Calculated properties

formula; space group; functional; average Bader volume of Zr [Å3]; average Bader volume of Cu [Å3]; average Bader volume of Zn [Å3]
Zr2Cu2Zn15; #166; r2SCAN; 16.5; 14.2; 14.2